{"formula": "Re-doped In2O3 (Ia-3, 9.5×10²⁰ cm⁻³, 3.12% of In sites substituted)", "case": "ordered array of neutral impurities, 6 nearest-neighbor O, pure host's r2SCAN lattice, local symmetry -3, spin-orbit coupling neglected", "xc": "HSE06 on r2SCAN geometries", "remark": "not checked against measurements", "calculated mean energy of the majority-spin Re d level in the gap above the valence band edge [eV]": 1.33, "calculated bottom of the majority-spin Re d level in the gap, above the valence band edge [eV]": 1.21, "calculated highest energy of the majority-spin Re d-like gap state above the top of the valence band [eV]": 1.38, "filling of the majority-spin rhenium d level in the gap [%]": 100, "share on Re of the majority-spin Re d level in the gap [%]": 64}